First-principles data

Crystal; Symmetry; Theory; Remark; Electron band mass [mₑ]
CoNbO3; R-3; r2SCAN+rVV10; not the ground state; 2.60
Pb₆SSe₅; C2/m; DFT (LDA); doubtful: the gap is so narrow that the bands may be inverted; 0.10
Sn2HgO2Cl2; C2/m; DFT-PBEsol; -; 0.53
CaPbSn₂Te₄; P2/m; DFT-r2SCAN; doubtful; 0.14
Sc₂InYN₄; P2/m; DFT-PBEsol; -; 0.26
GaAlB₂As₄; Amm2; DFT-PBEsol; doubtful; 0.27
B₃N₂P; Imm2; DFT-r2SCAN; -; 0.33
MgHgO₂; R3̄m; rev-vdW-DF2; -; 0.45
SrCaSe₄; P2/c; DFT-r2SCAN; -; 0.53
LiCaTeI; R3m; DFT-PBEsol; -; 0.32
SnPb₅S₂Te₄; Cm; DFT-r2SCAN; doubtful; 0.22
Al5P2AsBi2; C2; optB86b-vdW; doubtful; 0.31
scandium oxyorthosilicate (Sc₂SiO₅); I4₁/amd; DFT-r2SCAN; -; 0.80
lithium barium orthosilicate (Li₂BaSiO₄); I4̄2m; DFT-r2SCAN; -; 0.51
Sc₄MoWN₈; F222; DFT-r2SCAN; -; 0.41
SrAl2Ga2S7; P-1; DFT (LDA); -; 0.33
Cs₄TeSeS₄; Cm; DFT-r2SCAN; -; 0.63
HfNb₃Se₆; R3̄; mTASK; -; 0.94
LuHBr₂; P6₃/mmc; rVV10; -; 0.75
PdTl₂Cl₆; Fm3̄m; DFT-HSE06; -; 0.71
Na₂Mg₂AsSb; P4mm; DFT-r2SCAN; -; 0.22
Al3P2As; I-4m2; HLE16; doubtful; 0.44
silver dicyanamide (AgC₂N₃); Cmcm; MS1; -; 0.41
CsMgBiBr6; P312; DFT-PBEsol; -; 0.95